tetragonal Ti2NbSi2 in P4/mbm, #127 (-3% uniaxial strain along [110]) was studied in HSE12s+SOC, where its electronic density of states near the Fermi level (within about 0.2 eV) equals 0.349 states/eV per atom, its strain energy equals 12.86 meV per atom and its σ (uniaxial, tension positive) equals -9.267 GPa.
Within r2SCAN meta-GGA, tetragonal NiSn4 in I4/mmm, #139 is found to have an electronic density of states near the Fermi level (within about 0.2 eV) of 0.458 states/eV per atom.
Within HSEsol+SOC, tetragonal Ca2Mg3La in P4/mmm, #123 is found to have an electronic density of states near the Fermi level (within about 0.2 eV) of 0.800 states/eV per atom.
Within OFR2, hexagonal Hf4AsGeN2 in P-6m2, #187 (on the lattice of Hf4AuGeN2) is found to have an electronic density of states near the Fermi level (within about 0.2 eV) of 0.358 states/eV per atom.
Within r²SCAN+rVV10, orthorhombic VSi2 (vanadium disilicide) in Fddd, #70 (-1.5% biaxial strain in the (100) plane) is found to have an electronic density of states near the Fermi level (within about 0.2 eV) of 0.438 states/eV per atom, a strain energy of 8.311 meV per atom and an average in-plane stress (tensile positive) of -7.414 GPa.
trigonal V2TiSiC4 in P3m1, #156 (+2.25% uniaxial strain along [0001], other dimensions held) was studied in r2SCAN meta-GGA, where its electronic density of states near the Fermi level (within about 0.2 eV) equals 0.495 states/eV per atom, its strain energy equals 6.082 meV per atom and its σ (uniaxial, tension positive) equals 7.299 GPa.
Within HSE06 hybrid DFT, tetragonal ZrIr2Pd in P4/mmm, #123 is found to have an electronic density of states near the Fermi level (within about 0.2 eV) of 0.446 states/eV per atom, a ⟨vF⟩ of 6.129 10⁵ m/s, a Hill-averaged shear modulus GH of 148.0 GPa, a Young's modulus (Voigt–Reuss–Hill average) of 373.5 GPa, a second-order elastic constant C11 of 415.6 GPa and a second-order elastic constant C12 of 172.3 GPa.
tetragonal TiRhAl2 in P4/mmm, #123 was studied in DFT-LDA, where its electronic density of states near the Fermi level (within about 0.2 eV) equals 0.654 states/eV per atom and its ⟨vF⟩ equals 3.404 10⁵ m/s.
cubic La2NiZn in Fm-3m, #225 was studied in r2SCAN meta-GGA, where its electronic density of states near the Fermi level (within about 0.2 eV) equals 0.763 states/eV per atom, its ⟨vF⟩ equals 4.335 10⁵ m/s, its directionally averaged bare plasma frequency equals 4.886 eV and its ρ × λ (directional average) equals 11.43 10⁻¹⁶ Ω m².
tetragonal HfZrTi2As2 in I4mm, #107 (at 10 GPa) was studied in DFT (PBEsol), where its electronic density of states near the Fermi level (within about 0.2 eV) equals 0.477 states/eV per atom.
Within r²SCAN+rVV10, rhombohedral ZnWF6 in R-3, #148 is found to have an electronic density of states near the Fermi level (within about 0.2 eV) of 1.673 states/eV per atom.
Within HSE06 hybrid DFT, orthorhombic MgZrCo in Cmcm, #63 is found to have an electronic density of states near the Fermi level (within about 0.2 eV) of 0.427 states/eV per atom.
Within HSE06 hybrid DFT, tetragonal YTiHfIr2 in I-4m2, #119 (on the lattice of YTiNbIr2) is found to have an electronic density of states near the Fermi level (within about 0.2 eV) of 0.652 states/eV per atom.
tetragonal HfTi3Mo2Pt2 in I4mm, #107 (-1.2% biaxial strain in the (110) plane) was studied in DFT (PBEsol), where its electronic density of states near the Fermi level (within about 0.2 eV) equals 0.665 states/eV per atom, its strain energy equals 3.840 meV per atom and its average in-plane stress (tensile positive) equals -3.375 GPa.
Within HSE06 hybrid DFT, ε-tantalum mononitride in P-62m, #189 (at 6 GPa) is found to have an electronic density of states near the Fermi level (within about 0.2 eV) of 0.065 states/eV per atom.
Within HSE06 hybrid DFT, LaAlGe2 in P-3m1 is found to have an electronic density of states near the Fermi level (within about 0.2 eV) of 0.322 states/eV per atom.